{"formula": "CoSi2", "sg": "Fm-3m, #225", "case": "interstitial nickel diffusion", "xc": "PBEsol on r2SCAN geometries", "remark": "not checked against measurements", "3D migration barrier [eV]": 2.90, "E_sol of Ni at the highest saddle point (μ_Ni = E_bulk) [eV]": 1.96}
{"formula": "body-centered cubic Mo", "case": "V(Mo)-mediated Cu(Mo) diffusion, path: the lowest for long-range travel", "xc": "DFT-PBEsol", "diffusion energy barrier [eV]": 1.28}
{"formula": "MnP-type NiSi", "sg": "Pnma, #62", "case": "V(Ni)-mediated Sn(Ni) diffusion, path: the lowest for long-range travel along one line", "xc": "DFT-r2SCAN", "remark": "not checked against measurements", "diffusion energy barrier [eV]": 2.45}
{"formula": "NiAl", "sg": "Pm-3m, #221", "case": "hafnium diffusion via vacancies, substituting for Al, as a complex with a vacant Al site", "xc": "optB86b-vdW on r2SCAN geometries", "remark": "not checked against measurements; an upper bound; activation energies built on it missed their lab check", "3D migration barrier [eV]": 1.95, "maximum saddle-point energy of the dopant-moving jumps, with the lowest dopant–vacancy pair as zero [eV]": 1.32}
{"formula": "LiAl", "sg": "Fd-3m, #227", "case": "Li_Al-V_Al pair", "xc": "DFT-r2SCAN", "remark": "this method missed its lab check on diffusion in compounds; its lowest form is Li vacancy plus 2 × Li on Al's site", "diffusion energy barrier [eV]": 1.36, "E_m relative to the lowest metastable minimum on the path [eV]": 1.19, "E_sp − E_unrec, saddle point minus unreconstructed defect [eV]": 1.01}
{"formula": "C54 TiSi2", "sg": "Fddd, #70", "case": "V(Ti)-mediated Ge(Ti) diffusion, path: the lowest for long-range travel along one line", "xc": "DFT-PBEsol", "remark": "not checked against measurements", "diffusion energy barrier [eV]": 3.45}
{"formula": "β-Ga2O3", "sg": "C2/m, #12", "case": "interstitial lithium diffusion, path: the lowest for long-range travel along one line, charge +1", "xc": "DFT-PBEsol", "remark": "not checked against measurements", "diffusion energy barrier [eV]": 0.33, "volume of migration, defined as +∂E_m/∂p [Å³]": 0.8, "slope of migration energy vs. tensile biaxial strain in the (001) plane [meV/%]": -30, "strain derivative of the migration barrier for uniaxial stress along [100] (tensile strain positive) [meV/%]": -16}
{"formula": "zinc-blende GaAs", "sg": "F-43m", "case": "Al migration by the interstitial mechanism, path: the lowest for long-range travel, charge +1", "xc": "DFT-PBEsol", "diffusion energy barrier [eV]": 1.38}
{"formula": "TiN", "sg": "Fm-3m, #225", "case": "silver diffusion via vacancies, substituting for N, as a complex with a vacant N site", "xc": "DFT-r2SCAN", "remark": "not checked against measurements; activation energies built on it missed their lab check", "3D migration barrier [eV]": 3.58, "maximum saddle-point energy of the dopant-moving jumps, with the lowest dopant–vacancy pair as zero [eV]": 1.90}
{"formula": "TiC", "sg": "Fm-3m", "case": "W migration by the vacancy mechanism, on Ti's site, paired with a vacancy of Ti", "xc": "optB86b-vdW on r2SCAN geometries", "remark": "not checked against measurements; a lower, disordered structure isn't counted; a lower path may be missing; activation energies built on it missed their lab check", "3D migration barrier [eV]": 5.24, "maximum saddle-point energy of the dopant-moving jumps, with the lowest dopant–vacancy pair as zero [eV]": 5.20}
{"formula": "Cu", "sg": "Fm-3m, #225", "case": "bound pair of Cu vacancies", "xc": "DFT-PBEsol", "remark": "the same calculation in r2SCAN missed its lab check on diffusion in compounds, but not in pure metals", "diffusion energy barrier [eV]": 0.50, "activation energy of diffusion, formation plus migration [eV]": 2.96}
{"formula": "Al3Hf", "sg": "I4/mmm, #139", "case": "aluminum-site vacancy, D0_22 structure", "xc": "DFT-r2SCAN", "remark": "this method missed its lab check on diffusion in compounds", "E_m in the basal plane [eV]": 1.26, "Q⊥c (formation plus migration), stoichiometric crystal at 300 °C [eV]": 3.41, "E_m along c [eV]": 1.26, "Q∥c (formation plus migration), stoichiometric crystal at 300 °C [eV]": 3.41}
{"formula": "the Al adatom on Al/Rh-terminated CsCl-type RhAl(211)", "case": "ideal cut", "xc": "RPBE", "remark": "the same calculation in r2SCAN missed its lab check on pure metals' adatoms; this ideal face wouldn't be stable in equilibrium", "migration barrier parallel to [01-1] [eV]": 1.20, "activation energy for diffusion along [01-1] (formation + migration), stoichiometric crystal at 300 °C [eV]": 1.39, "energy barrier to migration at right angles to [01-1] [eV]": 1.27, "activation energy for diffusion perpendicular to [01-1] (formation + migration), stoichiometric crystal at 300 °C [eV]": 1.47}
{"formula": "Hf2Si", "sg": "I4/mcm, #140", "case": "Si_Hf-V_Hf pair", "xc": "DFT-PBEsol", "remark": "the same calculation in r2SCAN missed its lab check on diffusion in compounds", "E_m along c [eV]": 1.83, "Q∥c (formation plus migration), stoichiometric crystal at 300 °C [eV]": 7.73, "diffusion barrier along [001] with the lowest metastable state along the pathway as the energy zero [eV]": 1.60}
{"formula": "Rh", "sg": "Fm-3m, #225", "case": "iridium diffusion via vacancies, substituting for Rh, as a complex with a vacant Rh site", "xc": "optB86b-vdW on r2SCAN geometries", "remark": "not checked against measurements", "3D migration barrier [eV]": 2.27, "maximum saddle-point energy of the dopant-moving jumps, with the lowest dopant–vacancy pair as zero [eV]": 2.27, "vacancy–solute binding energy, positive for attraction [eV]": 0.03}
{"formula": "TaSi2", "sg": "P6_222, #180", "case": "interstitial lithium diffusion", "xc": "optB86b-vdW on r2SCAN geometries", "remark": "not checked against measurements", "E_m along [100] [eV]": 1.26, "3D migration barrier [eV]": 1.55, "E_sol of Li at the highest saddle point (μ_Li = E_bulk) [eV]": 3.85}
{"formula": "MoSi2", "sg": "I4/mmm, #139", "case": "interstitial nickel diffusion", "xc": "DFT-r2SCAN", "remark": "not checked against measurements", "in-plane migration barrier, (001) plane [eV]": 3.72, "upper limit on the migration energy for diffusion in all three dimensions [eV]": 4.03}
{"formula": "4H-SiC", "sg": "P6_3mc, #186", "case": "V(Si)-mediated Bi(Si) diffusion, path: the lowest for long-range travel within one plane, charge -2", "xc": "DFT-HSE06", "remark": "not checked against measurements", "diffusion energy barrier [eV]": 3.49}
{"formula": "RuTi", "sg": "Pm-3m, #221", "case": "cobalt diffusion via vacancies, substituting for Ti, as a complex with a vacant Ti site", "xc": "DFT-r2SCAN", "remark": "not checked against measurements; an upper bound; activation energies built on it missed their lab check", "3D migration barrier [eV]": 2.77, "maximum saddle-point energy of the dopant-moving jumps, with the lowest dopant–vacancy pair as zero [eV]": 2.23}
{"formula": "Cu surface vacancy on C2/m CuAl(001) with Al/Cu termination", "case": "ideal bulk cut, most stable termination, unit cell with β = 125°", "xc": "DFT-PBEsol", "remark": "the same calculation in r2SCAN missed its lab check on pure metals' adatoms; a lower path may exist", "energy barrier to migration at right angles to [0-10] [eV]": 1.87, "activation energy for diffusion perpendicular to [0-10] (formation + migration), stoichiometric crystal at 300 °C [eV]": 2.03}
{"formula": "Ta2C", "sg": "P-3m1, #164", "case": "silver diffusion via vacancies, substituting for Ta, as a complex with a vacant Ta site", "xc": "RPBE on r2SCAN geometries", "remark": "not checked against measurements; activation energies built on it missed their lab check", "in-plane migration barrier, (001) plane [eV]": 3.33, "upper limit on the migration energy for diffusion in all three dimensions [eV]": 4.58, "maximum saddle-point energy of the dopant-moving jumps, with the lowest dopant–vacancy pair as zero [eV]": 2.17}
{"formula": "alpha-Al2O3", "sg": "R-3c, #167", "case": "interstitial indium diffusion, path: the lowest for long-range travel, charge +3", "xc": "DFT-HSE06", "remark": "not checked against measurements", "diffusion energy barrier [eV]": 3.50, "volume of migration, defined as +∂E_m/∂p [Å³]": 6.6, "slope of migration energy vs. tensile biaxial strain in the (001) plane [meV/%]": 247, "(∂E_m/∂ε)_min over orientations, uniaxial stress along [100], tension positive [meV/%]": 59, "max. dE_m/dε over orientations (uniaxial stress ∥ [100], tensile ε > 0) [meV/%]": 118}
{"formula": "diffusion of the Al vacancy along the Σ11 (113)[1-10] symmetric tilt grain boundary in L12 Al3Sc", "xc": "DFT-r2SCAN", "remark": "not checked against measurements", "E_m along [1-10] [eV]": 0.74, "E_m along [33-2] [eV]": 1.18, "lowest activation energy for migration along the boundary minus that in the bulk [eV]": -0.31, "migration barrier in the easiest direction minus the bulk's, plus the segregation energy [eV]": -0.32}
{"formula": "ZrB2", "sg": "P6/mmm, #191", "case": "interstitial copper diffusion", "xc": "DFT-r2SCAN", "remark": "not checked against measurements", "in-plane migration barrier, (001) plane [eV]": 2.52, "3D migration barrier [eV]": 2.67, "energy cost of the true interstitial over the most stable form, where it replaces a host atom on its site [eV]": 2.26, "migration barrier for purely interstitial diffusion, without occupying a host lattice site [eV]": 0.26}